DFT results

Crystal & Space group & experiment & Functional & Calculated band gap [eV] \\
\hline
rock-salt NaCl & No. 225 & band gap = 8.97 eV & HSE06@PBE & 6.51 \\